Calculated properties

1. ordered Ga0.5Al0.5N (Pmn21), +1.2% strain applied along the [100] axis: PET-OMat-S (machine-learned potential) E_strained − E_unstrained 1.472 meV atom⁻¹, uniaxial stress σ (positive in tension) 3.508 GPa
2. AlAu3LaSi (P2/m), -4.5% strain applied along the [100] axis: PET-MAD-S 1.6 (machine-learned potential) E_strained − E_unstrained 14.42 meV atom⁻¹, uniaxial stress σ (positive in tension) -5.419 GPa